{"formula": "thermal atomic layer deposition of Rh on Rh(111) using [RhCl(CO)2]2, O2 and NH3, pulsed in that order", "case": "doses: 10 Pa for 2 s then 100 Pa for 10 s then 100 Pa for 10 s, with 5 s purges", "xc": "a mean-field microkinetic model on optB88-vdW//rev-vdW-DF2 (worse than guessing on published processes)", "remark": "this model missed its lab check; depends on steps whose barriers are unknown; the model has no sink for the precursor's carbon, so any that stays limits growth; no growth of Rh, with solid RhO2 favoured; that may be false, as this functional puts deposition too far uphill", "net Rh atom uptake per ALD cycle at 100 °C [atoms/nm²]": 0.00}
{"formula": "thermal ALD of RhSi on Si-terminated MnP-type RhSi(011) (axes b < a < c) from RhCp(CO)2, then Si2H6", "case": "doses: 10 Pa for 2 s then 100 Pa for 10 s, with 5 s purges", "xc": "a mean-field microkinetic model on r2SCAN+rVV10//rev-vdW-DF2 (worse than guessing on published processes)", "remark": "this model missed its lab check; the model has no sink for the precursor's carbon, so any that stays limits growth; self-limited growth, with solid SiC favoured", "net Rh atom uptake per ALD cycle at 300 °C [atoms/nm²]": 0.17, "net Si atom uptake per ALD cycle at 300 °C [atoms/nm²]": 0.23}